[MACE-MPA-0+D3(BJ) (machine-learned potential)] HfZrO4 (HZO) (P-4m2, tetragonal), sheared by +1.5% between the [001] and [110] axes: lowest optical phonon at the zone centre (negative if imaginary) = 69.33 cm⁻¹
[PET-MAD-S 1.6 (machine-learned potential)] GeSi2 (C2/m), +1.5% biaxial strain in the (001) plane (remark: without LO-TO splitting): top optical phonon = 485 cm-1
[WC] rhombohedral barium titanium oxide (R3m, rhombohedral): mean electron mass = 0.89 m_e; vs experiment: BaTiO3 (P4mm): electron mass 6.5 m_e (n-type)
[GGA-PBEsol] SnCdSeTe (Pmm2, orthorhombic): calculated band gap = 0.0 eV
[GFN1-xTB (tight binding)] In5PAs4 (I-4), +1% biaxial strain in the (001) plane: energy relative to the unstrained cell = 0.844 meV/atom, mean in-plane stress, positive in tension = 0.491 GPa
[GGA-PBEsol] GeBiSbTe4, 2D slab, +1.5% uniaxial strain along the shortest lattice vector (remark: doubtful): electron affinity = 4.3 eV
[PET-MAD-S 1.6 (machine-learned potential)] SnSi5Ge6 (C2), +1% biaxial strain in the (010) plane: energy relative to the unstrained cell = 1.760 meV/atom, mean in-plane stress, positive in tension = 1.196 GPa
[GGA-PBE] Cd2Bi (P6_3/mmc, hexagonal), at 3 GPa: volume = 26 Å³/atom
[PBE0] NiAs-type manganese(II) selenide, (0001) plane strained biaxially by -1%: net moment = 0.0 μB/atom
[r²SCAN] Au3Cu (Pm-3m), +2% uniaxial strain along [001], other dimensions held: mean distance to the nearest neighbour = 2.838 Å, shortest distance from Cu to its first shell of neighbours = 2.838 Å, longest distance from Cu to its first shell of neighbours = 2.866 Å
[Stillinger-Weber (force field)] Zn6S3Se2Te (P3m1, trigonal): volume = 22 Å³/atom
[PBEsol+D3(BJ)] Hg2AsI (R3m, rhombohedral): density of states within about 0.2 eV of the Fermi level = 0.093 states/eV per atom